NbO9Sr3TaZn (P3m1, no. 156) by DD-PBE0 -> calculated band gap 5.06 eV
Pt6STe5 (R32, no. 155), on the lattice of Pd6Te5S by r2SCAN -> calculated band gap 0.00 eV
C2CuTb (Amm2, no. 38) by PBEsol+U -> calculated band gap 0.00 eV
CdMg2ZnS4 (P3m1), P3m1 order with 30% unlike pairs by revTPSS -> calculated band gap 2.04 eV
O3-NaO2Sc (R-3m, no. 166), +4.5% shear strain between [0001] and [1-100] by HSE06 -> calculated band gap 5.78 eV
C10H4Cl2N4S4 (P21/c, no. 14) by r²SCAN+D3(BJ)-ATM -> calculated band gap 1.48 eV
D03 GaMn3, +2% biaxial strain in the (111) plane by PBEsol -> calculated band gap 0.00 eV; vs observed: unstrained GaMn3 (tetragonal DO22, I4/mmm): band gap 0 eV (a metal, no gap)
AlBi2Ga5In2P6 (Pm, no. 6) by LDA -> calculated band gap 0.00 eV
AlIn3ScTe6Y (C2, no. 5), C2 order with 40% unlike pairs by HSE06 -> calculated band gap 0.00 eV
Br6RuTi (P-31m, no. 162), +1% biaxial strain in the (0001) plane, other dimensions held by HSE06 -> calculated band gap 1.43 eV
Al6Co2NiRh3 (Pm, no. 6) by r2SCAN -> calculated band gap 0.00 eV
Pb2Zr3O8 (C2/m) by HSE06 -> calculated band gap 4.53 eV
S4SeSr6Te (C2/m, no. 12) by PBEsol -> calculated band gap 1.94 eV
α-krypton difluoride (I4/mmm, no. 139), at 1 GPa by DD-RSH-CAM -> calculated band gap 8.67 eV
C22H24S2 (P-1, no. 2), at 0.5 GPa by r²SCAN+D3(BJ) -> calculated band gap 2.77 eV
Mg4HgPbSe4Te2 (Cm) by r2SCAN -> calculated band gap 1.38 eV